Computed values

Cu4MnTe4 in C2/m, monoclinic by r²SCAN (remark: the magnetic order is undecided) -> maximum local moment m_max 4.32 μB, μ0M 0.24 T, magnitude of the spin polarization at the Fermi level 22 %, magnetic energy difference ΔE = E_other − EFM (lowest-energy other order) 6 meV per magnetic atom
CuMnTeO6 in Pc, monoclinic by r2SCAN+U -> maximum local moment m_max 2.67 μB, μ0M 0.25 T, magnetic energy difference ΔE = E_other − EFM (lowest-energy other order) -3 meV per magnetic atom